{"compound": "Pd₅AuIn₃", "space_group": "#193", "system": "substitutional zinc on the palladium site (14-fold site), 1 in every 20 substituted", "method": "r²SCAN", "substitution energy [eV]": 0.20}
{"compound": "Mg2Al3InTe8", "space_group": "Pm", "method": "HSE06", "theoretical band gap [eV]": 1.72}
{"compound": "In₃N₂P", "space_group": "#156", "system": "substitutional lead on the indium site (site 3 of 6), 1 in every 18 substituted", "method": "r²SCAN+rVV10+SOC", "density of states within about 0.4 eV of the Fermi level [states/eV per atom]": 0.096}
{"compound": "Ti2PdS6", "space_group": "P-1", "system": "sheet, 2 layers", "method": "HSE06+D3", "mean distance to the nearest neighbour [Å]": 2.280, "height between the outermost atoms [Å]": 9.164, "mean spacing of the layers [Å]": 5.712}
{"compound": "Hf₄GaAsN₂", "space_group": "#187", "method": "HSE06", "theoretical band gap [eV]": 0.00}
{"compound": "Cs₂AgNbS₄", "space_group": "#70", "system": "(0 1 0) slab, film thickness 14.1 Å", "method": "PBEsol", "electron affinity [eV]": 2.93}
{"compound": "Sc₂SbS", "space_group": "#160", "system": "(112̄0) slab, film thickness 7.4 Å", "method": "PBEsol", "work function [eV]": 3.83}
{"compound": "Fe₃Co₄NiB₄", "space_group": "#35", "method": "HSEsol", "density of states within about 0.4 eV of the Fermi level [states/eV per atom]": 0.231, "spin polarisation near the Fermi level [%]": -7.52, "largest spin moment on one atom [μB]": 2.925}
{"compound": "NaCuF₃", "space_group": "#62", "system": "(0 0 1) slab, film thickness 8.1 Å", "method": "r²SCAN+D4", "electron affinity [eV]": 5.39}
{"compound": "MgCd2STe2", "space_group": "P3m1", "system": "(11-20) surface, 11.0 Å film", "method": "HSE06", "electron affinity [eV]": 3.73}
{"compound": "FrAsSe₃", "space_group": "#4", "method": "sX-LDA", "theoretical smallest direct gap [eV]": 1.854}
{"compound": "Ru₅Rh", "space_group": "#187", "system": "neutral nitrogen interstitial, 54-atom host supercell, Rh-rich regime", "method": "SevenNet-0 (machine-learned potential)", "formation energy [eV]": 0.69}